At the BEEF-vdW level, the Y-Zr-Zn compound YZrZn2 [Amm2] shows a density of states within about 0.2 eV of the Fermi level of 1.293 states/eV per atom and a mean Fermi velocity of 2.154 10⁵ m/s.

According to GAM, HgMgZnS3 [Cm] has a hole mass (harmonic mean over directions) of 0.504 m_e and an energy of mixing from HgZn2S3 and HgMg2S3 in the R3m structure of 2.863 meV/atom.

According to SevenNet-0 (machine-learned potential), the Nb-Mo compound NbMo2 [Fd-3m] has a formation energy of -0.08 eV/atom.

According to EV93, the Cs-Rb-Au-Bi compound Cs3RbAu2Bi2 [Pm] has a theoretical smallest direct gap of 1.097 eV.

According to r²SCAN, AgZnAlS3 (silver zinc aluminum sulfide) [Cm] has a formation energy of -0.93 eV/atom.

At the optB88-vdW level, Ti3GaN (titanium gallium nitride) [Pm-3m] shows a volume of 13.8 Å³/atom.

According to r2SCAN+D3(BJ), AlGa2SbO7 [Cm] has a hole mass (harmonic mean over directions) of 3.540 m_e.

According to rev-vdW-DF2, BaAg2SiSe2Te2 [C2] has a hole mass (harmonic mean over directions) of 0.378 m_e.

According to PBEsol+SOC, the La-Ag-Zn compound La2AgZn3 [P-6m2] has a density of states within about 0.2 eV of the Fermi level of 0.805 states/eV per atom.

According to HSE, the Ba-Ga-Al compound BaGa4Al3 [P4/mmm] has a volume of 21.7 Å³/atom.

At the r²SCAN level, Zr2VAl3 [R-3m] (+2.4% uniaxial strain along [0001], other dimensions held) (remark: without LO-TO splitting) shows a highest zone-center phonon frequency of 454 cm-1.

At the HSE level, YGaAl3N5 (yttrium gallium aluminum nitride) [Imm2] ((100) in-plane biaxial strain of +1%) shows a theoretical smallest direct gap of 3.217 eV.

According to mBEEF, BaGa2Ge2 (barium gallium germanide) [I4/mmm] has a volume of 23.4 Å³/atom.

At the GGA-PBEsol level, Mg3Te2S [Cc] (at 1 GPa) shows a static dielectric constant of 7.8.

According to r²SCAN, the Fe-Zn-Cd compound Fe9Zn2Cd [Cmmm] has a net magnetic moment of 1.96 μB/atom.

At the r²SCAN level, MgZn6Te7 (magnesium zinc telluride) [R3m] shows a formation energy of -0.63 eV/atom.